When an oxygen vacancy complexed with oxygen-site fluorine (VO–FO) in monoclinic HfO2 in P21/c (charge -2, spin 1/2, on the O site with 4 Hf at a mean 2.20 Å and the O site with 3 Hf at a mean 2.08 Å, about C1 symmetry, nucleus: F with 3 Hf at 2.11 to 2.25 Å, part of the defect, 3.77 Å from the atom with the most spin) is calculated with r2SCAN on HSE06 geometries, the local spin population from Voronoi analysis is 0.001 electrons. When the reaction Si(NCO)4 → Si(NCO)3* + NCO* on Mo (110), bare (1.12 nm² cell, gas at 10 Pa) is calculated with transition-state theory on r2SCAN+rVV10 (remark: this method missed its lab check on sticking probabilities), the Arrhenius activation energy referenced to the adsorbed state at 250 °C is 0.94 eV, the log₁₀ of the Arrhenius prefactor for the surface reaction starting from the adsorbed state, in s⁻¹, at 250 °C is 13.6, the log k (base 10, k in s⁻¹) for the surface reaction from the adsorbed state at 250 °C is 4.6, the log10 of the reverse rate constant in s⁻¹ at 250 °C is 4.8 and the log₁₀ of the forward reaction rate per surface site (s⁻¹) at 250 °C, back reaction ignored is 4.1. When a substitutional tellurium impurity complexed with a substitutional nitrogen impurity (TeSi–NSi) in Si (charge +1, atom: N with 3 Si at 1.83 to 1.84 Å, part of the defect) is calculated with HSE06 ΔSCF on r2SCAN geometries (remark: such values missed their lab check; one k-point can split like atoms by about 0.3 eV), the N 1s core-level binding energy shift relative to substitutional N on the Si site in charge state -1 is 0.75 eV. We ran HSE06 on r2SCAN geometries on a Ga atom (bonded to 6 O; 3.81 Å from the defect) at interstitial H (charge +1; as a hydroxyl; nearest metals Ga at 2.5 Å, Ga at 2.5 Å, Ga at 2.7 Å, Ga at 3.3 Å and Ga at 3.5 Å) in amorphous In-Ga-O with In:Ga = 1:2 (remark: such values missed their lab check; a learned potential made the glass) and found that its ⁷¹Ga quadrupole coupling constant (C_Q) is -26.3 MHz. We ran HSE on one added water molecule (whole or as two hydroxyls) in amorphous In-Ga-Zn oxide (In:Ga:Zn = 1:3:6) (Fermi level at the conduction band minimum, against water vapour) (remark: a learned potential made the glass; not checked against measurements, and a related check on crystals missed; without dispersion) and found that its standard deviation over sites beside voids of the formation energy (charge 0, as two hydroxyls) is 0.43 eV and its standard deviation over sites beside voids of the formation energy (charge 0, as a whole molecule) is 0.25 eV. We ran GGA-PBEsol on a platinum vacancy (VPt) in Pt1 Si1 in Pnma (remark: the crystal distorts easily, so it may depend on the cell) and found that its Ω_rel (supercell size: 192 sites) is -7.7 Å^3 and its shortest vacancy–Si distance is 2.23 Å. We ran LAK on MoPt in Pmma (remark: not checked against measurements) and found that its ballistic conductance per unit area across the (111) plane is 0.797 ×10¹⁵ S/m² and its direction-averaged specific Sharvin conductance is 0.704 ×10¹⁵ S/m². When an O atom (neighbours Ga at 1.82 Å (which has 4 O), Ga at 1.85 Å (3 O), Zn at 2.03 Å (5 O); 3.08 Å from the defect) at an O vacancy (charge +1; the missing O was bonded to 1 In, 1 Ga and 1 Zn; nearest metals Ga at 1.9 Å, In at 2.1 Å, Zn at 2.2 Å, Ga at 3.6 Å and Ga at 3.7 Å) in amorphous InGaZnO4 (cooled at 3 K/ps) is calculated with HSE06 on r2SCAN geometries (remark: not checked against measurements; a learned potential made the glass; this form is never the stable one in HSE06), the contact hyperfine parameter for O-17 is -48.5 MHz, the principal ¹⁷O hyperfine coupling constant of smallest magnitude is -38.4 MHz, the principal ¹⁷O hyperfine coupling constant of intermediate magnitude is -39.2 MHz and the largest-magnitude principal component of the oxygen-17 hyperfine interaction is -67.8 MHz.